Simulation summary

baddeleyite-type HfO2, complex of tantalum incorporated on the hafnium sublattice and magnesium incorporated on the hafnium sublattice (TaHf–MgHf), charge -2, spin 1/2, about C1 symmetry, nucleus: O with 1 Ta at 1.98 Å, 1 Hf at 2.00 Å and 1 Mg at 2.04 Å, 1.98 Å from the atom with the most spin by HSE06 => ¹⁷O principal hyperfine coupling constant (smallest in magnitude) -0.89 MHz, oxygen-17 hyperfine interaction tensor eigenvalue with the middle absolute value 3.29 MHz, ¹⁷O HFC principal value Aii (greatest in magnitude) 5.89 MHz, core spin-polarisation contribution to A_iso(¹⁷O) -0.94 MHz
conversion of adsorbed Rh(CH3)(PF3)2 and adsorbed hydrogen into adsorbed Rh(PF3)2 and adsorbed CH4 on Rh(100) by r2SCAN+rVV10//rev-vdW-DF2 (remark: the same calculation in rev-vdW-DF2 missed its lab check; a bond is so stretched that an adsorbate may be little more than its pieces; the barrier may be far too high, as the path may not begin at the reactant's lowest pose) => E_act vs. separately adsorbed reactants 0.86 eV
O vacancy with 2 added H atoms near the amorphous ZrO2/amorphous SiO2 interface, distance from interface 1 into the amorphous ZrO2: 0.3 Å by HISS (remark: one site in one model; a metastable level in HSE06; the passivant doesn't stay bonded at the defect; the defect moves or rebonds away from this site; the same calculation in HSE06 missed its lab check) => +3/+2 CTL referenced to the VBM of amorphous ZrO2 2.02 eV
a-Ga-Zn-O (cation ratio Ga:Zn = 1:2), O atom (neighbours Zn at 1.88 Å (which has 2 O), Zn at 1.99 Å (4 O), Zn at 2.10 Å (5 O), Zn at 2.13 Å (4 O); 2.88 Å from the defect) at an O vacancy holding one H (charge 0; as H on metal; the missing O was bonded to 2 Ga and 1 Zn; nearest metals Zn at 1.6 Å, Ga at 1.9 Å, Ga at 2.1 Å, Zn at 3.1 Å and Zn at 3.5 Å) by LAK on r2SCAN geometries (remark: a learned potential made the glass; this form is never the stable one in HSE06) => s-orbital spin population in the atom's PAW sphere 0.003 electrons, p-orbital spin population in the atom's PAW sphere 0.057 electrons
O2 adsorbed on GaAs(100)-(2×2), ending in As-S pairs, coverage 0.78 per nm², intact by r2SCAN+rVV10 (remark: at best metastable, as a reacted form is lower in r2SCAN+rVV10; a bond of the surface opens) => Q_Bader(adsorbate), net -1.27 e, ΔE_vac on adsorption 0.05 eV, unsigned net spin moment of the adsorbate by Hirshfeld population analysis 0.00 Bohr magnetons
Cl_O in the TiN(001)/a-HfO2/TiN(001) stack, distance to the outermost electrode plane 2.4 Å, interface 1, neighbours: 2 Hf, 1 Ti, sheet density 8.6×10¹³ cm⁻² by LAK (remark: one site in one model) => change in the electrode's Bader electron count caused by the defect 0.47, Bader charge of the Cl atom -0.74 e
product complex of the gas-phase ligand exchange Sb(N(CH3)2)3 + SiH2Cl2 → Sb(N(CH3)2)2Cl + SiH2ClN(CH3)2, singlet state by ωB97M-V//ωB97X-D3(BJ) (remark: not checked against measurements) => 298 K enthalpy referenced to the isolated reactants -89.0 kJ/mol
Pca21 ZrO2 with Se replacing 6.25% of the anions, mechanically free, Zr32O60Se4 cell, lowest of the unconstrained pathways found for reversing the polarization of 32 formula units by r2SCAN+rVV10 (remark: not checked against measurements) => activation barrier for ferroelectric switching 27.3 meV per formula unit
H–Si(100)(2×1) with one Si–H bond per dimer atom, band of the bend of CH bonded to two C and Ru (the 4th highest in wavenumber of 5 such; 4 modes per cell) at the reacting site after the step Si-H* + Ru(EtCp)(dmpd) → Si-Ru(EtCp)* + Hdmpd (dmpd = 2,4-dimethylpentadienyl), cell area 1.2 nm² by r2SCAN+rVV10 (remark: the product may have lower forms) => contribution of the assigned motion to the band 77 %
periodic stack of TiO2 and GeO2 (101) layers sharing one rutile lattice, sublayers of 2 and 2 cation planes, respectively, stress-free P21/c structure by HSE06 on r2SCAN+rVV10 geometries (remark: not checked against measurements) => computed band gap Eg 3.79 eV
diamond-cubic Ge, complex of substitutional sulfur and substitutional boron (SGe–BGe), ground-state configuration in each charge state by DD-r2SCAN => (+1/0) defect level above the top of the valence band 0.33 eV, pressure dependence of the (+1/0) level above EV, d(ET − EV)/dP -29 meV/GPa, shift per unit pressure of the (+1/0) trap depth measured from the conduction band edge, EC − ET 77 meV/GPa
a-InGaZnO (In:Ga:Zn = 3:2:1), O atom (bonded to 2 In, 1 Ga and 1 Zn; 3.15 Å from the defect) at an O vacancy (charge 0; the missing O was bonded to 2 In and 2 Ga; nearest metals Ga at 1.7 Å, Ga at 1.8 Å, In at 2.0 Å, In at 2.4 Å and In at 3.5 Å) by r2SCAN (remark: not checked against measurements; a learned potential made the glass; includes a lasting rearrangement of the glass; with the core hole its sign may differ) => initial-state O 1s core-level shift (CLS) from the mean O binding energy in the defect-free film 0.51 eV, initial-state O 1s core-level binding energy shift relative to the same atom in the defect-free structure 0.04 eV